Nb3Ru4In (R-3m) / DFT-r2SCAN / d ln M/d ln V: 10.5 / K: 213 GPa
YZrCu2 (P4/mmm, No. 123) / DFT-r2SCAN / d ln M/d ln V: -2.17 / K: 94.8 GPa
Fe2NbSi (Fm-3m, No. 225) / DFT-r2SCAN / d ln M/d ln V: 2.87 / K: 197 GPa
HfNiRu2B (P4/mmm) / DFT-r2SCAN / d ln M/d ln V: 1.20 / K: 239 GPa
Y2FeRuSi2 (P-4m2, No. 115) / DFT-r2SCAN / d ln M/d ln V: 0.71 / K: 99.9 GPa
TiFe6Sn6 (P6/mmm) / DFT-r2SCAN / d ln M/d ln V: 0.70 / K: 111 GPa
GdNi7O12 (Im-3, No. 204) / r2SCAN+U / d ln M/d ln V: 0.87 / K: 205 GPa
Mg2MnRh5B2 (P4/mbm, No. 127) / DFT-r2SCAN / d ln M/d ln V: 0.60 / K: 179 GPa
La3Y2In (P-1, No. 2) / DFT-r2SCAN / d ln M/d ln V: 3.76 / K: 35.8 GPa
HfCoCuIn (F-43m, No. 216) / DFT-r2SCAN / d ln M/d ln V: 1.09 / K: 137 GPa
Sc3CoZn (Fmmm, No. 69) / DFT-r2SCAN / d ln M/d ln V: 10.9 / K: 75.0 GPa
ScFe4Sb12 (Im-3, No. 204) / DFT-r2SCAN / d ln M/d ln V: 3.95 / K: 73.3 GPa
SrCoNi (Imma) / DFT-r2SCAN / d ln M/d ln V: 0.49 / K: 73.5 GPa
NbMnPd2 (P4/mmm) / DFT-r2SCAN / d ln M/d ln V: 1.27 / K: 161 GPa
Sc3MgFe8 (R3m) / DFT-r2SCAN / d ln M/d ln V: 0.83 / K: 113 GPa
Ni3TeO8 (P2, No. 3) / r2SCAN+U / d ln M/d ln V: 1.01 / K: 172 GPa